We ran r²SCAN+rVV10 on a-Ta19.8W7.7O72.5 (remark: a learned potential made the glass) and found that its mean Born charge (O) is -2.36 e, its mean Born charge (Ta) is 6.39 e and its mean Born charge (W) is 5.75 e.

We ran r²SCAN+rVV10 on a-GeTeSe (atomic ratio Ge:Te:Se = 50:12:38) (remark: a learned potential made the glass) and found that its mean Born charge (Ge) is 2.13 e, its mean Born charge (Se) is -2.23 e and its mean Born charge (Te) is -1.83 e.